Computed values

With r2SCAN, we obtain for ErV6Sn6 [P6/mmm] a shear modulus of 88.0 GPa, a Young's modulus of 215 GPa, a Poisson ratio of 0.22, a density of 8.26 g/cm³, a hydrostatic bulk modulus of 130 GPa and a universal anisotropy index of 0.05.
Calculations on monoclinic FrNbCl₆ [C2/c] with r2SCAN + SOC yield a valence spin splitting of 0.00 meV, a valence spin splitting coefficient α of 0.00 eV Å, a conduction spin splitting of 0.00 meV and a conduction spin splitting coefficient α of 0.00 eV Å.
Calculations on cubic Ni₄InSb₁₂ [Im3̄] with r2SCAN yield a states at Fermi level with spin-orbit coupling of 0.54 per eV per atom.
Calculations on trigonal LiBiMgF₆ [P3̄1c] with r2SCAN shifted to the HSE06 gap + SOC yield a refractive index at long wavelengths of 1.61, an electronic permittivity of 2.60, a refractive index at 589 nm of 1.63, a birefringence at long wavelengths of 0.010, a birefringence at 589 nm of 0.011 and a Abbe number of 37.
Calculations on tetragonal MgAg₅In₂ [I4/mmm] with r2SCAN yield a quadrupole coupling size (In) of 86.3 MHz and a highest NQR line (In) of 13.7 MHz.
With r2SCAN, we obtain for shandite Co₃In₂S₂ a quadrupole coupling size (S) of 7.57 MHz and a highest NQR line (S) of 3.84 MHz.
Calculations on triclinic W₂NCl₈ [P1̄] with r2SCAN+U+rVV10 yield an elastic constant (C44) of 8.0 GPa, an elastic constant (C55) of 8.9 GPa, an elastic constant (C66) of 4.7 GPa, an elastic constant (C14) of 0.1 GPa, an elastic constant (C15) of -3.6 GPa and an elastic constant (C16) of 1.1 GPa.
With r2SCAN, we obtain for tetragonal Hf₂Ta₂Ir [I4/mmm] an interband ε2 (3 eV) of 16 and an interband ε2 (5 eV) of 12.
Calculations on CrV2Te6 [C2/m] with r2SCAN+rVV10 yield an electrons per atom (filled shells, Te 5p) of 4.3 and a band centre from the Fermi level (filled shells, Te 5p) of -2.60 eV.
Calculations on monoclinic HfAu₅ [C2/m] with r2SCAN yield an elastic constant (C11) of 209 GPa, an elastic constant (C12) of 146 GPa, an elastic constant (C13) of 121 GPa, an elastic constant (C22) of 188 GPa, an elastic constant (C23) of 135 GPa and an elastic constant (C33) of 156 GPa.
With r2SCAN, we obtain for orthorhombic La₂NiB₁₀ [Pbam] an elastic constant (C44) of 136 GPa, an elastic constant (C55) of 138 GPa and an elastic constant (C66) of 193 GPa.
Calculations on orthorhombic Pb₄IF₇ [Cmcm] with r2SCAN yield a hole mass (along c) of 0.62 m_e and a hole mass (along a) of 0.73 m_e.
With r2SCAN+rVV10, we obtain for orthorhombic Sn₃SeS₃ [Cmcm] an interband ε2 (0.5 eV) of 28, an interband ε2 (0.75 eV) of 13, an interband ε2 (1 eV) of 6.2, an interband ε2 (1.25 eV) of 5.8, an interband ε2 (1.5 eV) of 6.0 and an interband ε2 (2 eV) of 8.4.
With r2SCAN, we obtain for orthorhombic Ta₆VMo₅ [Immm] a mean Bader basin volume (Ta) of 16.0 Å³, a mean Bader basin volume (V) of 12.4 Å³ and a mean Bader basin volume (Mo) of 18.1 Å³.
With r2SCAN+rVV10, we obtain for Sr4AuBi2Sb2 [C2/m] a volume of 35 Å³/atom.
With r2SCAN, we obtain for orthorhombic Ag₅VS₄Br₂ [Amm2] a formation energy of -0.5 eV/atom.
Calculations on cubic Fr₂InGaCl₆ [Fm3̄m] with r2SCAN+rVV10 yield an electron density of states mass of 0.91 m_e, an effective density of conduction states at 300 K of 2.2e+19 per cm³, a distance to the next conduction band of 3.04 eV, a hole mass of 0.73 m_e, a hole density of states mass of 3.8 m_e and an effective density of valence states at 300 K of 1.9e+20 per cm³.
Calculations on triclinic LiMgInMo₃O₁₂ [P1̄] with r2SCAN yield a hole mass (at 3° from b) of 9.2 m_e.
Calculations on Ni12GaSi3 [P4/mmm] with r2SCAN yield a nearest neighbours (Ni–Si) of 2.42 Å, a nearest neighbours (Ni–Ni) of 2.44 Å and a nearest neighbours (Ni–Ga) of 2.46 Å.
Calculations on trigonal La₃Ag₂Ga [P3̄m1] with r2SCAN yield a magnetisation of 0.031 T and a spin polarisation at Fermi level of 28 %.
Calculations on tetragonal Ba₂MgGa₃Ge₄ [P4̄m2] with r2SCAN yield a states at the Fermi level of 0.26 per eV per atom.
Calculations on the 121Sb Mössbauer effect in monoclinic Li₂MnSbSe₄ [P2/m] with r2SCAN yield an isomer shift against InSb (Sb) of -6.25 mm/s, a quadrupole coupling (Sb) of -0.97 mm/s, a field gradient Vzz (Sb) of 2.21 ×10²¹ V/m² and a field gradient's asymmetry (Sb) of 0.27.
Calculations on Sc4AuAsTe2 [P2/m] with r2SCAN yield a formation energy of -1.2 eV/atom.
Calculations on monoclinic V₂Ni₃Pd₄ [C2/m] with r2SCAN yield a mean Bader charge (V) of 1.24 e, a mean Bader charge (Ni) of -0.12 e and a mean Bader charge (Pd) of -0.53 e.